First-principles data

| formula | symmetry | case | theory | remark | result |
|---|---|---|---|---|---|
| Co | Fm-3m | in tension along [100], other stresses relaxed | GGA-PBEsol | past the first instability in PBEsol | transverse strain (perpendicular to the load and to [010], at 15% tensile strain) -3.8 %; transverse strain (perpendicular to the load and to [010], at 17.5% tensile strain) -4.2 %; transverse strain (perpendicular to the load and to [010], at 20% tensile strain) -4.5 %; transverse strain (perpendicular to the load and to [010], at 22.5% tensile strain) -4.8 %; transverse strain (perpendicular to the load and to [010], at 25% tensile strain) -5.2 %; transverse strain (perpendicular to the load and to [010], at 27.5% tensile strain) -5.5 % |
| α-AlF3(01-12) at its fivefold site | - | reaction Al(CH3COO)2* + F* → Al vacancy + AlF(CH3COO)2(g) at a top Al atom (originally bonded to 5 F), 1.92 nm² cell | RPBE//r2SCAN+rVV10 | not checked against measurements; a state may be metastable | desorption energy of the etch product 2.65 eV |
| amorphous mixed oxide of indium, gallium and zinc in the atomic proportions 1:4:1 | - | Ga atom (bonded to 5 O; to 6 O without the defect; 2.18 Å from the defect) at an O vacancy holding one H (charge -1; as H on metal; the missing O was bonded to 1 In, 1 Ga and 2 Zn; nearest metals Zn at 1.9 Å, Zn at 2.0 Å, Ga at 2.2 Å, In at 2.2 Å and Ga at 3.4 Å) | LAK on r2SCAN geometries | such values missed their lab check; a learned potential made the glass; metals trap two of the electrons, and in HSE06 such forms are almost never as stable as charge +1; includes a lasting rearrangement of the glass | quadrupole coupling C_Q of ⁷¹Ga 18.8 MHz |
| ZrN | Fm-3m | dissolved Be, rich limits set by the pure elements or spontaneous vacancies, ignoring other compounds | optB86b-vdW on r2SCAN geometries | not checked against measurements | equilibrium activation energy of diffusion as an interstitial, from its most stable site (Zr-rich) 4.29 eV; equilibrium activation energy of diffusion as an interstitial, from its most stable site (N-rich) 5.85 eV |
| α-cristobalite SiO2(101) surface with 4.9 single silanol groups per nm² | - | band of the rock of CH3 bonded to Si (the highest in wavenumber of 3 such; 3 modes per cell) at the reacting site before the step O-SiMe3* + SiH2(NEt2)2 → O-SiH2(NEt2)* + SiMe3(NEt2) (earlier: SiMe3(NMe2) binds at O-H and loses NMe2 as HNMe2), cell area 1.6 nm² | r2SCAN+rVV10 | such values missed their lab check in r2SCAN+rVV10 | harmonic wavenumber (intensity-weighted mean) 858 cm-1; harmonic wavenumber with D in place of H 751 cm-1 |
| wurtzite AlN | - | Zr_Al-Ca_Al complex, charge +1, spin 1/2, about C1 symmetry, nucleus: N with 3 Al at 1.90 to 1.94 Å and 1 Ca at 2.19 Å, with the most spin | HSE06 | - | principal ¹⁴N hyperfine value (smallest in size) -11.0 MHz; principal ¹⁴N hyperfine value (middle in size) -11.1 MHz; principal ¹⁴N hyperfine value (largest in size) 96.1 MHz; core-polarization part of the isotropic ¹⁴N hyperfine coupling -35.5 MHz |
| amorphous gallium-zinc oxide (1:1 Ga:Zn) | - | O atom (bonded to 2 Ga and 1 Zn; 3.07 Å from the defect) at an O vacancy holding one H (charge +1; as H on metal; the missing O was bonded to 2 Ga and 1 Zn; nearest metals Ga at 1.8 Å, Ga at 2.7 Å, Zn at 3.0 Å, Zn at 3.5 Å and Ga at 3.6 Å) | r²SCAN | not checked against measurements; a learned potential made the glass; without the cell's charged background, about 0.2 eV higher per unit of positive charge; with the core hole its sign may differ | initial-state O 1s binding-energy shift (relative to its element's mean in the defect-free film) 0.76 eV; initial-state O 1s binding-energy shift (relative to the same atom without the defect) 0.22 eV |
| wurtzite OZn | P63mc | C_O defect, total magnetic moment 1 μB for q = +3 and 0 μB for q = +2, metastable configuration at q = +3 | DD-r2SCAN | one charge is never the lowest (negative U); from an extrapolated curve; such barriers missed their lab check, and real ones can be far lower | classical capture barrier from the configuration-coordinate curves (electron capture at charge +3) 0.19 eV |
| intragranular diffusion of Si in bulk Mo | - | - | RPBE | the same calculation in r2SCAN missed its lab check | migration barrier of the pair of substitutional Si and a vacancy on Mo sites 1.19 eV |
| perovskite BaZrO3 with 1 Ca substituting for Zr and 1 O vacancy per 8 formula units | - | min-energy config. found, stress = 0, SG Pm | r2SCAN+rVV10 | not checked against measurements | largest displacement of O from its ideal site 0.40 Å |
| bilayer of ZrSSe (S-Zr-Se from the bottom) midway between AbC AcB and AbC BaC stacking | - | registry given bottom first, anions in caps | HSE06-D3(BJ) on r2SCAN+rVV10 geometries | not checked against measurements | electrostatic potential step (vacuum above minus below) -113.0 mV |
| Si | Fd-3m | interstitial As at the 90° Shockley partial, Burgers vector 1/6⟨112⟩, line along ⟨110⟩, glide plane (111), core structure: glide set, with the single-period reconstruction, one defect per 15.4 Å of line | r²SCAN | this method missed its lab check; the clean core has a lower form, which was corrected for | binding energy to the dislocation (positive if they attract, charge 0) 2.52 eV; binding energy to the dislocation (positive if they attract, charge +1) 2.39 eV; binding energy to the dislocation (positive if they attract, charge -1) 2.60 eV |
| HfO4Zr | Pc | W_Hf-La_Hf complex, atomically ordered alloy, global-minimum geometry for each charge state q | HSE06 | the supercell may bias an open shell's anisotropy; it may have changed its form; not checked against measurements | change in formation energy at +2% biaxial strain in the (001) plane (charge 0) -421 meV |
| m-HfO2 | - | W_Hf-Sc_Hf complex, charge state 0, total spin 1/2, approximate point group C1 | r2SCAN on HSE06 geometries | - | net spin on all the Hf atoms 0.04 electrons; net spin on all the O atoms 0.21 electrons; net spin on all the Sc atoms 0.00 electrons; net spin on all the W atoms 0.74 electrons |
| amorphous mixed oxide of indium, gallium and zinc in the atomic proportions 1:3:2 | - | Ga atom (bonded to 4 O; 3.46 Å from the defect) at an O vacancy holding two H (charge +2; as one H on metal and a hydroxyl; the missing O was bonded to 2 Ga and 2 Zn; nearest metals Zn at 1.5 Å, Ga at 1.9 Å, Zn at 2.2 Å, Ga at 2.3 Å and Ga at 3.3 Å) | HSE06 on r2SCAN geometries | such values missed their lab check; a learned potential made the glass | quadrupole coupling C_Q of ⁷¹Ga 16.8 MHz |
| m-O2Zr | - | Nb_Zr defect, total magnetic moment 0 μB for q = +1 and 1 μB for q = 0 | HSE06 | - | mass-weighted displacement ΔQ between the charge states (+1/0) 1.26 amu^½ Å; largest displacement of an atom between the charge states (+1/0) 0.11 Å |
| initially bare α-Al2O3(1-102), after adsorbing 1.6 HBr per nm² | - | 1.22 nm² cell | r2SCAN+rVV10 | from a provisional projection | mean ICOHP of the intact back bonds to Al before the modification (surface O bonded to 1 H of the added atoms) -5.51 eV; mean ICOHP of the intact back bonds to Al after the modification (surface O bonded to 1 H of the added atoms) -4.02 eV |
| RuSi | Pm-3m | Be_Si defect, chemical-potential range limited by precipitation of the pure elements or by vacancies forming spontaneously, without other compounds as competing phases | RPBE on r2SCAN geometries | not checked against measurements; may not be converged with the cell's size | solution energy (Ru-rich, Be from bulk Be) -0.84 eV; solution energy (Si-rich, Be from bulk Be) -0.37 eV |
| hydrogenated amorphous silicon carbonitride (a-SiCN:H, 21 at.% H, Si46N32C26H28 cell) | - | reaction Si-H + HCl → Si-Cl + H2 of one molecule with one Si-H bond, at one 1.49 Å bond picked for a low transition state and for a low product, with the attacked Si bonded to 1 H, 2 N and 1 C, and the leaving H to 1 Si, in the product | r2SCAN+rVV10 | the glass is a bond-switching model | Bader charge of the attacked Si 2.94 e; Bader charge of the molecule's Cl -0.78 e |
| an extra Ge atom in hydrogenated amorphous silicon, with 10% H | - | charge +2, Fermi level at mid-gap, mean over cells' lowest sites | DD-PBE0 on r2SCAN geometries | not checked against measurements; a learned potential made the glass; charge or spin leaves the guest in some cells; an electronic state is unsure | solution energy (against a free Ge atom) -3.06 eV |
| tetragonal O3PbTi | P4mm | Ni_Ti defect | DD-RSH-CAM | a lower state may be missing; this method missed its lab check on levels | zero phonon line (hole capture at charge -3) 3.00 eV; relaxation energy (hole capture at charge -3) 0.85 eV; mean phonon energy (hole capture at charge -3) 80 meV; lower bound on the Huang Rhys factor (hole capture at charge -3) 10.6; classical barrier to nonradiative capture (hole capture at charge -3) 1.38 eV; emission peak if radiative (hole capture at charge -3) 2.16 eV |
| gas-phase dissociative ionization e⁻ + Ta(NEt)F3 → Ta(NEt)F2 + F⁺ + 2 e⁻ | - | - | CCSD(T)//ωB97X-D3(BJ) | not checked against measurements | thermochemical threshold energy at 0 K 23.80 eV |
| Si-Br bond cleavage in Si(SiH3)3-Br (cluster model of halogen-etched Si) by aqueous OH⁻ | - | direct mechanism with no adduct intermediate, 6 additional explicit waters, etchant concentration 1 mol/L | r2SCAN-D4/SMD//B3LYP-D4 | this method missed its lab check | Gibbs energy of the reactant complex relative to the separated reactants (25 °C) 31.4 kJ/mol; Gibbs energy of the product complex relative to the separated reactants (25 °C) -81.8 kJ/mol |
| polar orthorhombic (Pca21) ZrO2 with Ga on 12.5% of the cation sites and compensating vacancies on 3.12% of the O sites | - | clamped to the polar phase's (111) plane at +2% biaxial strain, in its own lowest orientation, one quasi-random Zr28Ga4O62 cell | HSE06 on r2SCAN+rVV10 geometries | not checked against measurements; the polar phase is strongly distorted; the best-oriented polar phase is strongly distorted | energy relative to the polar Pca21 film -1.4 meV per formula unit |
| the reactant complex of the gas-phase ligand exchange MoHCp(CO)3 + Zn(C2H5)2 → Mo(C2H5)Cp(CO)3 + ZnH(C2H5) | - | singlet | PW6B95-D3(BJ)//ωB97X-D3(BJ) | not checked against measurements | enthalpy at 298 K relative to the separated reactants -27.3 kJ/mol |
| Ge-I | - | Bi_Ge-B_Ge complex, energetically preferred configuration in each charge state | HSE06 | - | change in formation energy at a hydrostatic volume change of -1.5% (charge 0) -46 meV; change in formation energy at a hydrostatic volume change of +1.5% (charge 0) 43 meV; change in formation energy at -2% biaxial strain in the (001) plane in the most favourable orientation (charge 0) -82 meV; change in formation energy at +2% biaxial strain in the (001) plane in the most favourable orientation (charge 0) 72 meV; change in formation energy at -1% strain under uniaxial stress along [110] in the most favourable orientation (charge 0) -26 meV; change in formation energy at +1% strain under uniaxial stress along [110] in the most favourable orientation (charge 0) 12 meV |
| product complex of the gas-phase protolysis Rh(EtCp)(chd) + N2H4 → Rh(NH2NH)(chd) + EtCpH | - | singlet; EtCpH: 1-ethylcyclopentadiene, chd: 1,3-cyclohexadiene | ωB97M-V//ωB97X-D3(BJ) | not checked against measurements | enthalpy at 298 K relative to the separated reactants 111.4 kJ/mol |
| gaseous VCl3I | - | name: trichloroiodovanadium | binary-encounter-Bethe (BEB) theory on G0W0 levels//ωB97X-D3(BJ) | not checked against measurements | electron-impact ionization rate coefficient (Maxwellian electrons, kT = 2 eV) 4.8e-16 m³/s; electron-impact ionization rate coefficient (Maxwellian electrons, kT = 3 eV) 4.2e-15 m³/s; electron-impact ionization rate coefficient (Maxwellian electrons, kT = 5 eV) 2.8e-14 m³/s; electron-impact ionization rate coefficient (Maxwellian electrons, kT = 10 eV) 1.4e-13 m³/s |
| the reaction Zr(CH3)2* → Zr(CH2)(CH3)* + H* on Al-terminated D023-ZrAl3(110) | - | - | harmonic transition-state theory on r2SCAN+rVV10//rev-vdW-DF2 | the same calculation in rev-vdW-DF2 missed its lab check on barriers; the barrier may be too low, as DFT didn't follow the whole path | log10 of the forward rate constant in s⁻¹ (200 °C) 3.6; log10 of the forward rate constant in s⁻¹ (300 °C) 5.2; log10 of the forward rate constant in s⁻¹ (400 °C) 6.3; log10 of the backward rate constant in s⁻¹ (300 °C, per site at unit coverages) 5.9 |
| H interstitial close to the Si(111)/SiO2 interface | - | 2.0 Å from interface 1 on the amorphous SiO2 side, Fermi level at the Si VBM, H2 molecules as reference, 1 O neighbours (q = +1), 1 Si neighbours (q = -1) | r²SCAN | one site in one model; its rebonding leaves an atom further out short of a bond; the defect moves or rebonds away from this site; not checked against measurements | formation energy (charge 0) 1.03 eV |
| cyclo[C(CH3)N(CH3)SiH2N(CH3)] adsorbed on Ni/Si-terminated NiSi(010) (axes b < a < c) | - | - | RPBE//rev-vdW-DF2 | the same calculation in rev-vdW-DF2 missed its lab check | formation energy (against CH4(g), NH3(g), SiH4(g) and H2(g)) 4.64 eV |
| SiO2 on Si0.75Ge0.25(110) pseudomorphic to Si | - | Si dangling bond (backed by three Si, a centre of the Pb family) with added OH near the interface, at a depth of 0.8 Å in the Si0.75Ge0.25 from interface 2 | HSE06 | one site in one model; the site was built around H, so may be tight; a lower structure may be missing; not checked against measurements | binding energy (positive if bound) relative to a free OH radical (charge 0 before and after) 4.28 eV; binding energy (positive if bound) relative to a free OH radical (Fermi level at the VBM of Si0.75Ge0.25) 4.28 eV; binding energy (positive if bound) relative to a free OH radical (Fermi level at mid-gap of Si0.75Ge0.25) 4.28 eV; binding energy (positive if bound) relative to a free OH radical (Fermi level at the CBM of Si0.75Ge0.25) 4.24 eV |